crystal	symmetry	system	functional	remark	result
freestanding (-111)-oriented monoclinic HfO2 (P21/c) thin film with a thickness of 6 cation layers	-	bare, doped with 1 Ta for Hf and 1 N for O per 44 Å² cell, dopants in the second cation layer	one-shot HSE06 on r2SCAN+rVV10 orbitals and geometries	not checked against measurements; the k-mesh can miss a band edge	IP (surface near the dopants) 7.63 eV; ionization energy (IE) on the side opposite the dopants 7.49 eV; χ (dopant-side surface) 2.47 eV; EEA at the face opposite the dopant side 2.33 eV; theoretical electronic band gap (counting any surface states) 5.2 eV
non-polar orthorhombic (Pbcn) HfO2 with Zr on 50% of the cation sites, with the dopants filling adjacent cation planes in turn, normal to the polar phase's a axis	-	stress-free, Hf16Zr16O64 cell	HSE06 on r2SCAN+rVV10 geometries	-	theoretical electronic band gap (counting any defect levels) 6.2 eV
CHCCHC/Ir(211) adsorption system	-	-	rev-vdW-DF2	this method missed its lab check	formation energy referenced to gas-phase CH4 and H2 3.96 eV
zinc-blende InAs	F-43m, No. 216	Ti substituting for In, +1 charge state, 1 × 10²⁰ defects per cm³, at 300 K within the relaxation time approximation, excluding scattering by free carriers	r2SCAN + T-matrix and Boltzmann transport	this method missed its lab check on dopants that give free carriers; the defect's scattering is probably a little low; the host's gap nearly or wholly closes in this functional	phonon frequency f_50 at 50% of the accumulated κph 0.97 THz; Λph at 50% cumulative κph 320 nm
atomic H adsorbed on Al-terminated θ-CuAl2(001) precovered with 10.9 N per nm²	-	1.46 nm² cell	RPBE//rev-vdW-DF2	the same calculation in rev-vdW-DF2 missed its lab check on clean surfaces; the surface itself rearranges; may include a further rebuilding of the surface	formation energy E_f with respect to gaseous H2 0.33 eV; adsorption energy difference from the bare surface (positive if weaker) 0.36 eV
hexagonal GaN	-	complex of an interstitial F atom and an interstitial F atom, charge -1, spin 1/2, about Cs symmetry, nucleus: Ga with 4 N at 1.90 to 1.97 Å, 1.9 Å from the atom with the most spin, mean of 2 alike	hybrid DFT (HSE06)	the isotropic part lacks core polarization	isotropic hyperfine parameter a(⁶⁹Ga) -90.1 MHz; Ga-69 dipolar hyperfine constant A_dip (A∥ = A_iso + 2A_dip) -1.86 MHz
Rh2Si	Pnma	randomly placed Si atoms on Rh sites, 6.2 per 100 lattice sites, or 9% of the Rh sites	DFT-PBEsol	the perfect host distorts too	typical spacing from one silicon atom to the closest other silicon atom 2.70 Å; typical separation of Si from its nearest Rh neighbour 2.37 Å; typical spacing from one rhodium atom to the closest other rhodium atom 2.74 Å
O vacancy near the amorphous SiO2/amorphous InGaZnO4 interface (model 2)	-	0.5 Å into the amorphous InGaZnO4 from interface 1, total charge +1, reaction: H in the O vacancy → the vacancy + H on a nearby anion	DFT (r2SCAN)	one path at one site in one model; not checked against measurements	activation energy of the forward reaction 2.17 eV; barrier height for the reverse reaction 1.53 eV; ΔE_rxn 0.64 eV
gaseous GaCl2(hmds)	-	hmds: bis(trimethylsilyl)amido	PBE0-D3(BJ)	-	Ga-L bond length (L bound through Cl) 2.127 Å; Ga-L bond length (L bound through N) 1.810 Å; IAO partial charge of the central Ga atom 0.88 e; q(Ga) of the central atom from Bader analysis 1.65 e
2-atom aluminum nucleus on the clean GaAs(110) surface	-	energetically preferred flat adsorption geometry	r2SCAN+rVV10	the flat form isn't level	shortest intracluster Al–Al distance 2.59 Å; shortest distance to a surface As atom 2.53 Å; cluster net charge from Bader analysis 1.36 e; net spin magnetisation of the cluster by Hirshfeld partitioning 0.0 μ_B; energy to detach the cluster from the support with its shape held frozen (positive if bound) 3.53 eV
CH* → C* + H* on Ni(111)	-	-	RPBE//rev-vdW-DF2	-	activation barrier relative to the adsorbed reactant 1.43 eV
gas-phase reaction B(OH)3 → B(OH)2 + OH	-	-	ωB97M-V//PBE0-D3(BJ) in PySCF	not checked against measurements	ΔH_diss(298 K) of the bond 617.8 kJ mol⁻¹
zinc-blende BP	-	interstitial N atom	hybrid DFT (HSE06)	a lower state may be missing; this method missed its lab check	charge-state transition level (+/−) referenced to the VBM 1.13 eV; charge-state transition level (+/−) under the CBM 0.83 eV
YAl3N4	Cm, No. 8	Zr substituting for Al, alloy with ordered site occupancy, 2a crystallographic site with 4 adjacent nitrogen atoms, 1.95 Å away on average	DFT (r2SCAN)	-	Bader charge of the Zr atom in charge state +1 2.30 e
am-In2O3	-	In atom (bonded to 6 O at 2.12 to 2.32 Å), quenched, defect-free, sample ID 3	r2SCAN with semicore states	such values missed their lab check, which had only other elements; a learned potential made the glass; the sign means little, as η is near 1	¹¹⁵In C_Q -158 MHz
amorphous InGaZnO4 of low density (5.24 g/cm³)	-	O atom (bonded to 2 Ga and 2 Zn; 3.66 Å from the defect) at an O vacancy holding two H (charge +2; as one H on metal and a hydroxyl; the missing O was bonded to 2 In and 2 Zn; nearest metals In at 2.0 Å, In at 2.2 Å, Zn at 2.2 Å, Zn at 2.3 Å and Ga at 3.4 Å)	DFT (r2SCAN)	such values missed their lab check; a learned potential made the glass	¹⁷O quadrupole coupling constant (C_Q) -3.19 MHz; quadrupolar asymmetry 0.88
amorphous In-Ga oxide (In:Ga = 1:1)	-	O atom (neighbours In at 2.12 Å (which has 5 O), In at 2.19 Å (6 O), In at 2.22 Å (6 O), Ga at 2.22 Å (5 O)), defect-free, quenched sample 2, 1 eV broadening, energy scale calibrated to ZnO's measured peak	r2SCAN with a full core hole	such values missed their lab check; a learned potential made the glass	O K-edge absorption onset at a cross section of 0.25 Mb 531.28 eV; normalized first moment of the O K-edge XAS spectrum over 528–548 eV 538.26 eV; X-ray absorption peak energy Ep (O K edge, 1st of 2 peaks) 532.6 eV; absorption peak position E_peak at the O K edge (peak 2 of 2) 539.5 eV
CH2CHCCH_ad → CHCHCCH_ad + H_ad on IrSi (011) (Si-terminated, axes b < a < c)	-	-	RPBE//rev-vdW-DF2	-	activation barrier relative to the adsorbed reactant 0.78 eV; Ea,app (from the gas-phase reactant) -0.88 eV
B-Ta2O5	C2/c	Bi on Ta's site	DD-RSH-CAM	-	minimum stable charge q_min -2 e
amorphous In-Zn oxide (In:Zn = 1:1)	-	metal with a share of the trapped electrons at an O vacancy (charge 0)	LAK on r2SCAN geometries	such values missed their lab check; a learned potential made the glass; some sites may ionize in a larger cell; some sites aren't minima in HSE06; some sites include a lasting rearrangement of the glass	zinc-67 quadrupolar coupling magnitude C_Q averaged across 8 sites where the atom is zinc 29.4 MHz; smallest absolute ⁶⁷Zn quadrupole coupling constant C_Q among 8 sites occupied by Zn 4.2 MHz; largest absolute ⁶⁷Zn quadrupole coupling constant C_Q among 8 sites occupied by Zn 55.8 MHz; 1σ dispersion in the magnitude of C_Q (e²qQ/h) for ⁶⁷Zn over 8 zinc sites 17.3 MHz
polar orthorhombic (Pca21) Hf0.5Zr0.5O2 with Sc on 6.25% of the cation sites and compensating vacancies on 1.56% of the O sites	-	(111) film, -2% biaxial strain, Hf15Zr15Sc2O63 SQS cell, homogeneous polarization switching via Pbcm with O crossing the cation planes	r2SCAN+rVV10	-	mean anion displacement relative to the cations 0.678 Å; effective anion charge averaged over the switching path -2.01 e
dissociative ionization of gas-phase CH2FCHF2 by electron impact to give CH2FCHF⁺ + F + 2e⁻	-	parent molecule: 1,1,2-trifluoroethane	ωB97M-V//ωB97X-D3(BJ)	-	thermochemical reaction threshold ΔE(0 K) 13.46 eV
am-Ga2O3	-	Ga atom (bonded to 4 O; 3.91 Å from the defect) at an O vacancy holding one H (charge +1; as H on metal; the missing O was bonded to 3 Ga; nearest metals Ga at 1.7 Å, Ga at 1.9 Å, Ga at 2.1 Å, Ga at 3.3 Å and Ga at 3.4 Å)	DFT (r2SCAN)	such values missed their lab check; a learned potential made the glass	NQCC C_Q for Ga-71 9.5 MHz; quadrupolar asymmetry 0.59
dissociation of GaBrI into GaI and Br in the gas phase	-	-	ωB97M-V//ωB97X-D3(BJ)	not checked against measurements	bond dissociation energy D_0 1.55 eV